First-principles data

Within rev-vdW-DF2, cubic Cs2AgInCl6 is found to have a crystal density of 4.05 g cm⁻³.
Within r²SCAN+rVV10, Ba$_{3}$Pt$_{2}$Bi$_{2}$I [P6$_{3}$/mmc] is found to have a crystal density of 8.16 g cm⁻³, an energy relative to competing phases of 5 meV per atom, a cohesive energy E$_{c}$ of 4.36 eV atom⁻¹ and a density of states at the Fermi level of 0.33 per eV per atom.
Ti$_{4}$GaN$_{2}$H [P3m1] was studied in PBEsol, where its crystal density equals 5.51 g cm⁻³ and its density of states at the Fermi level equals 0.41 per eV per atom.
Within r2SCAN, Li$_{2}$CaRh [Fm$\bar{3}$m] is found to have a crystal density of 3.80 g cm⁻³, an energy relative to competing phases of 144 meV per atom, a cohesive energy E$_{c}$ of 2.73 eV atom⁻¹ and a density of states at the Fermi level of 0.47 per eV per atom.
Lu$_{2}$Ni$_{2}$Pb [Cmmm] was studied in r²SCAN+rVV10, where its crystal density equals 11.61 g cm⁻³, its energy relative to competing phases equals 8 meV per atom, its cohesive energy E$_{c}$ equals 4.94 eV atom⁻¹ and its density of states at the Fermi level equals 0.53 per eV per atom.
Hg$_{2}$B$_{5}$O$_{9}$Cl·H$_{2}$O [P1] was studied in PBEsol, where its crystal density equals 5.08 g cm⁻³.
Within r2SCAN, NaBi2H2I [P-3m1] is found to have a crystal density of 5.53 g cm⁻³, an energy relative to competing phases of 396 meV per atom, a cohesive energy E$_{c}$ of 2.03 eV atom⁻¹ and a density of states at the Fermi level of 0.02 per eV per atom.
BiInTe3 [R-3m] was studied in r²SCAN+rVV10, where its crystal density equals 7.06 g cm⁻³, its energy relative to competing phases equals 22 meV per atom and its cohesive energy E$_{c}$ equals 2.86 eV atom⁻¹.